First-principles data

Calculations on the gas-phase dissociative electron attachment e⁻ + CH2NHMe → NHMe + CH2⁻ (parent molecule: methylaminomethyl radical) with B2GP-PLYP-D3(BJ)//ωB97X-D3(BJ) (remark: not checked against measurements) yield a minimum energy thermochemically required for the reaction at 0 K of 3.64 eV.
With r2SCAN+rVV10, we obtain for the reaction [C2H3O2]* + Hf(MeCp)2Me(OMe) → Me* + [C2H3O2]Hf(MeCp)2(OMe) (Hf(MeCp)2Me(OMe) = methoxo(methyl)bis(methylcyclopentadienyl)hafnium) at a full inhibitor layer of acetic acid (bound by AcOH + OH* → C2H3O2* + H2O; 3.4 per nm²), less one molecule per cell, on amorphous SiO$_{2}$ film surface with an areal OH density of 4.1/nm² (slab cell with a surface area of 1.45 nm²) (remark: not checked against measurements; an unconfirmed saddle; one patch of a glass that a learned potential made; the slab has a lower form) a TS energy relative to separated reactants of 1.05 eV and an activation energy from the adsorbed state of 2.13 eV.
Calculations on V_O near the a-Al$_{2}$O$_{3}$/a-InGa$_{3}$Zn$_{2}$O$_{8}$ interface (2.0 Å into the amorphous Al2O3 from interface 1, total charge +1, reaction: H in the O vacancy → the vacancy + H on a nearby anion) with r2SCAN + transition-state theory with a kT/h prefactor (remark: one path at one site in one model; not checked against measurements) yield a log10 of the ZPE-corrected forward rate constant in s⁻¹ at 125 °C of -16.7 and a log10 of the ZPE-corrected forward rate constant in s⁻¹ at 400 °C of -4.4.
With DFT-HSE06, we obtain for a vacant Zr site (Va$_\text{Zr}$) in monoclinic ZrO$_{2}$ [P2$_{1}$/c] (μ$_{tot}$(q = -1) = 1 μB, μ$_{tot}$(q = -2) = 0 μB, q = -1 in a metastable atomic configuration) (remark: one charge is never the lowest (negative U); such values missed their lab check) a lattice relaxation energy in charge state -1, starting from the relaxed structure of charge state -2 of 1.53 eV, a HR factor, q = -1, starting at the q = -2 geometry of 51, an energy of the effective phonon mode at charge -1, 1D configuration coordinate for the -1/-2 transition of 26 meV, a lattice relaxation energy in charge state -2, starting from the relaxed structure of charge state -1 of 1.60 eV, a HR factor, q = -2, starting at the q = -1 geometry of 43 and an energy of the effective phonon mode at charge -2, 1D configuration coordinate for the -1/-2 transition of 34 meV.